Q: What does PBEsol on HSE06 geometries give for a technetium dopant on an aluminum site (TcAl) in α-aluminum(III) oxide [R-3c, No. 167] (charge state +2, total spin 1, approximate point group C1)?
A: The net spin on all the Al atoms is 0.06 electrons, the net spin on all the O atoms is 0.52 electrons and the net spin on all the Tc atoms is 1.42 electrons.

Task: estimate the r2SCAN result for an interstitial hydrogen atom paired with a titanium dopant on an aluminum site (H_i–Ti_Al) in AlN (aluminium nitride) (spin magnetic moments of 0 and 1 μB in charge states +2 and +1, respectively, metastable in charge state +1) (remark: one charge is never the lowest (negative U); the pair isn't bound at some charges; such energies were too low in their lab check).
Answer: vertical emission energy if radiative (electron capture at charge +2) 1.38 eV, vertical photoionization energy (electron release from charge +1) 2.99 eV, vertical emission energy if radiative (hole capture at charge +1) 1.92 eV and vertical photoionization energy (hole release from charge +2) 3.53 eV